DFT results

* RhPt in I41/amd, no. 141, neutral Vac(Pt) defect, supercell size: 32 atoms, chemical potential limit: Pt-rich: HSE06 hybrid DFT (remark: doubtful: it includes the strain energy of another functional's geometry) formation energy 1.38 eV
* RhClI2, Se(I) defect in a sheet, site fraction 1/16: DFT (PBEsol) net spin moment of the cell 1 μB, largest spin moment on one atom 0.355 μB
* Cs4CrTe4 (110) in I-42m, no. 121, 21.2 Å thin film: BEEF-vdW electron affinity 3.15 eV
* Ir2Ni, (001)-oriented film, film thickness ~12 Å, {110}-oriented with respect to the parent cubic axes: r2SCAN meta-GGA density of states within about 0.2 eV of the Fermi level 1.354 states/eV per atom